DFT results

r²SCAN run on Ca5Ga19Si (I4), H at an interstitial site finished: total magnetic moment of the cell with one extra H atom relative to the pristine cell = 0.00 μ_B
r²SCAN run on LiScC (F-43m) finished: formation energy from the elements = -0.4 eV atom⁻¹
r2SCAN+D4 run on UO2(SeO3) (C2/c), (100) slab finished: surface energy per unit area = 0.1 J m-2
r2SCAN+rVV10 run on Mg2Zn16P6Se9 (F222) finished: rigidity modulus = 33 GPa, E = 85 GPa
r2SCAN+U+rVV10 run on Fe9O10 (P-1) finished: incompressibility = 142 GPa
HSE run on Ca9Si4O16(O2) (P2_1) finished: volume per atom = 14 Å³ per atom
r2SCAN+rVV10 run on CsAg2VSeS3 (C2) finished: volume per atom = 27 Å³ per atom
r2SCAN+rVV10 run on Cs3Ga2Mo3Te7 (C2/m) finished: net magnetization = 0.0 Bohr magnetons per atom
r²SCAN run on Ba3AgCdS3F3 (101) surface (Pmmn) finished: surface energy per unit area = 0.6 J m-2
r²SCAN run on La3YSi4O13 (100) surface (P-1) finished: VBM depth below vacuum = 6.3 eV
r²SCAN run on SrYScHf2N5 (10-17) surface (R3m) finished: surface energy per unit area = 1.4 J m-2
r2SCAN+rVV10 run on Cs4AsSe4 (P-1) finished: net magnetization = 0.0 Bohr magnetons per atom